1. cubic Ti₂WAl (Fm-3m): DFT-r2SCAN average atomic basin volume of titanium from Bader analysis 10.8 Å^3, average atomic basin volume of tungsten from Bader analysis 26.0 Å^3, average atomic basin volume of aluminum from Bader analysis 16.1 Å^3
2. monoclinic Cs₃SiTe₃ (C2/m): r2SCAN+rVV10 average atomic basin volume of cesium from Bader analysis 41.5 Å^3, average atomic basin volume of silicon from Bader analysis 17.1 Å^3, average atomic basin volume of tellurium from Bader analysis 54.8 Å^3
3. orthorhombic Ca₂Pd₂Sn (Immm): DFT-r2SCAN average atomic basin volume of calcium from Bader analysis 14.5 Å^3, average atomic basin volume of palladium from Bader analysis 27.0 Å^3, average atomic basin volume of tin from Bader analysis 31.2 Å^3
4. C15H12FN3O (P21): r2SCAN+rVV10 average atomic basin volume of carbon from Bader analysis 9.9 Å^3, average atomic basin volume of hydrogen from Bader analysis 6.0 Å^3, average atomic basin volume of oxygen from Bader analysis 19.8 Å^3, average atomic basin volume of nitrogen from Bader analysis 13.0 Å^3, average atomic basin volume of fluorine from Bader analysis 15.3 Å^3
5. orthorhombic Sc₂ZrCu₃Al₃ (Amm2): DFT-r2SCAN average atomic basin volume of scandium from Bader analysis 11.4 Å^3, average atomic basin volume of zirconium from Bader analysis 15.6 Å^3, average atomic basin volume of copper from Bader analysis 23.8 Å^3, average atomic basin volume of aluminum from Bader analysis 13.0 Å^3
6. cubic Cs₂AgYI₆ (Fm-3m): r2SCAN+rVV10 average atomic basin volume of cesium from Bader analysis 43.2 Å^3, average atomic basin volume of silver from Bader analysis 20.0 Å^3, average atomic basin volume of yttrium from Bader analysis 15.7 Å^3, average atomic basin volume of iodine from Bader analysis 50.9 Å^3
7. BaTiF5 (C2/c): r2SCAN+U average atomic basin volume of barium from Bader analysis 25.3 Å^3, average atomic basin volume of titanium from Bader analysis 8.3 Å^3, average atomic basin volume of fluorine from Bader analysis 17.2 Å^3
8. K2HfTe3O12 (R-3m): DFT-r2SCAN average atomic basin volume of potassium from Bader analysis 23.6 Å^3, average atomic basin volume of hafnium from Bader analysis 9.8 Å^3, average atomic basin volume of tellurium from Bader analysis 8.3 Å^3, average atomic basin volume of oxygen from Bader analysis 15.5 Å^3
9. tetragonal LaMg₂GaSi (I4mm): DFT-r2SCAN average atomic basin volume of lanthanum from Bader analysis 24.9 Å^3, average atomic basin volume of magnesium from Bader analysis 7.3 Å^3, average atomic basin volume of gallium from Bader analysis 35.6 Å^3, average atomic basin volume of silicon from Bader analysis 35.9 Å^3
10. Ni2PtTe6 (C2/m): r2SCAN+rVV10 average atomic basin volume of nickel from Bader analysis 12.7 Å^3, average atomic basin volume of platinum from Bader analysis 20.7 Å^3, average atomic basin volume of tellurium from Bader analysis 27.5 Å^3
11. K4Ac3PuTe8 (R-3m): r2SCAN+rVV10 average atomic basin volume of potassium from Bader analysis 22.8 Å^3, average atomic basin volume of actinium from Bader analysis 27.6 Å^3, average atomic basin volume of plutonium from Bader analysis 24.3 Å^3, average atomic basin volume of tellurium from Bader analysis 54.7 Å^3
12. monoclinic BaMgMnF₇ (P2₁/c): r2SCAN+U average atomic basin volume of barium from Bader analysis 23.4 Å^3, average atomic basin volume of magnesium from Bader analysis 4.5 Å^3, average atomic basin volume of manganese from Bader analysis 7.5 Å^3, average atomic basin volume of fluorine from Bader analysis 13.6 Å^3
13. K2CrP2S7 (C2/m): r2SCAN+rVV10 average atomic basin volume of potassium from Bader analysis 21.6 Å^3, average atomic basin volume of chromium from Bader analysis 9.9 Å^3, average atomic basin volume of phosphorus from Bader analysis 10.5 Å^3, average atomic basin volume of sulfur from Bader analysis 30.5 Å^3
14. Ba2Pd (R3m): r2SCAN+rVV10 average atomic basin volume of barium from Bader analysis 45.9 Å^3, average atomic basin volume of palladium from Bader analysis 42.8 Å^3
15. rhombohedral Y₈As₃PSe₃ (R-3m): r2SCAN+rVV10 average atomic basin volume of yttrium from Bader analysis 18.5 Å^3, average atomic basin volume of arsenic from Bader analysis 33.6 Å^3, average atomic basin volume of phosphorus from Bader analysis 30.5 Å^3, average atomic basin volume of selenium from Bader analysis 32.5 Å^3
16. monoclinic Sc₆AsP₅ (C2/m): DFT-r2SCAN average atomic basin volume of scandium from Bader analysis 10.6 Å^3, average atomic basin volume of arsenic from Bader analysis 28.6 Å^3, average atomic basin volume of phosphorus from Bader analysis 27.3 Å^3
17. Ca5PbBr12 (C2/m): r2SCAN+rVV10 average atomic basin volume of calcium from Bader analysis 13.8 Å^3, average atomic basin volume of lead from Bader analysis 25.0 Å^3, average atomic basin volume of bromine from Bader analysis 40.7 Å^3
18. trigonal Ba₃SrPt₂O₉ (P-3m1): DFT-r2SCAN average atomic basin volume of barium from Bader analysis 23.0 Å^3, average atomic basin volume of strontium from Bader analysis 14.4 Å^3, average atomic basin volume of platinum from Bader analysis 11.5 Å^3, average atomic basin volume of oxygen from Bader analysis 12.9 Å^3
19. CuMo2O7 (P2/c): r2SCAN+U average atomic basin volume of copper from Bader analysis 9.9 Å^3, average atomic basin volume of molybdenum from Bader analysis 10.6 Å^3, average atomic basin volume of oxygen from Bader analysis 16.8 Å^3
20. Cr2AlB2 (Cmmm): DFT-r2SCAN average atomic basin volume of chromium from Bader analysis 10.7 Å^3, average atomic basin volume of aluminum from Bader analysis 7.1 Å^3, average atomic basin volume of boron from Bader analysis 9.2 Å^3
21. ZrTaCo2 (Amm2): DFT-r2SCAN average atomic basin volume of zirconium from Bader analysis 13.3 Å^3, average atomic basin volume of tantalum from Bader analysis 15.5 Å^3, average atomic basin volume of cobalt from Bader analysis 15.8 Å^3
22. tetragonal CaRh₄Ge₂ (P4₂/mnm): DFT-r2SCAN average atomic basin volume of calcium from Bader analysis 12.9 Å^3, average atomic basin volume of rhodium from Bader analysis 17.4 Å^3, average atomic basin volume of germanium from Bader analysis 15.6 Å^3
23. tetragonal MnAu₄Zn₅ (P4/mmm): DFT-r2SCAN average atomic basin volume of manganese from Bader analysis 13.0 Å^3, average atomic basin volume of gold from Bader analysis 20.1 Å^3, average atomic basin volume of zinc from Bader analysis 12.1 Å^3
24. monoclinic IrV₃O₉ (C2/c): r2SCAN+U average atomic basin volume of iridium from Bader analysis 12.5 Å^3, average atomic basin volume of vanadium from Bader analysis 7.9 Å^3, average atomic basin volume of oxygen from Bader analysis 16.9 Å^3
25. monoclinic EuI₂: r2SCAN+rVV10 average atomic basin volume of europium from Bader analysis 22.4 Å^3, average atomic basin volume of iodine from Bader analysis 48.5 Å^3
26. orthorhombic Fe₂CoNi₅ (Pbam): DFT-r2SCAN average atomic basin volume of iron from Bader analysis 10.2 Å^3, average atomic basin volume of cobalt from Bader analysis 10.9 Å^3, average atomic basin volume of nickel from Bader analysis 11.1 Å^3
27. Ca2YNi9 (R-3m): DFT-r2SCAN average atomic basin volume of calcium from Bader analysis 12.3 Å^3, average atomic basin volume of yttrium from Bader analysis 14.3 Å^3, average atomic basin volume of nickel from Bader analysis 14.5 Å^3
28. rhombohedral Li₄HoEr₃S₈ (R-3m): DFT-r2SCAN average atomic basin volume of lithium from Bader analysis 3.9 Å^3, average atomic basin volume of holmium from Bader analysis 14.8 Å^3, average atomic basin volume of erbium from Bader analysis 14.4 Å^3, average atomic basin volume of sulfur from Bader analysis 30.7 Å^3
29. monoclinic Ba₃Ni₄Ga₂ (C2/m): DFT-r2SCAN average atomic basin volume of barium from Bader analysis 28.8 Å^3, average atomic basin volume of nickel from Bader analysis 20.1 Å^3, average atomic basin volume of gallium from Bader analysis 21.6 Å^3
30. tetragonal CoGa₅ (I4/mcm): DFT-r2SCAN average atomic basin volume of cobalt from Bader analysis 13.3 Å^3, average atomic basin volume of gallium from Bader analysis 16.0 Å^3
31. monoclinic AgGeTe₄ (P2₁/m): r2SCAN+rVV10 average atomic basin volume of silver from Bader analysis 20.8 Å^3, average atomic basin volume of germanium from Bader analysis 23.1 Å^3, average atomic basin volume of tellurium from Bader analysis 33.7 Å^3
32. triclinic C₁₈H₁₂CuN₆S₄ (P-1): r2SCAN+rVV10 average atomic basin volume of copper from Bader analysis 14.6 Å^3, average atomic basin volume of carbon from Bader analysis 10.5 Å^3, average atomic basin volume of nitrogen from Bader analysis 19.4 Å^3, average atomic basin volume of hydrogen from Bader analysis 5.2 Å^3, average atomic basin volume of sulfur from Bader analysis 27.5 Å^3